A surface Si atom (bonded to 3 N, and to Cl of the adsorbate; 0.3 Å below the adsorbate-free surface's top heavy atom) beside intact adsorbed Cl2 on bare β-Si3N4(0001) (coverage 0.67 per nm²) was studied in r2SCAN ΔSCF on r2SCAN+rVV10 geometries (remark: its lab check passed, but had no case like this; the surface is metastable, as it has a lower form; at best metastable, as a reacted form is lower), where its core-level Si 2p3/2 binding energy (from the vacuum level of the adsorbate-free surface, calibrated to one measured line) equals 107.10 eV, its core-level Si 2p3/2 binding-energy shift (relative to the substrate's own line) equals 0.29 eV, its initial-state part of the Si 2p3/2 shift (relative to the substrate's own line) equals 0.39 eV and its final-state (screening) part of the Si 2p3/2 shift (relative to the substrate's own line) equals -0.10 eV.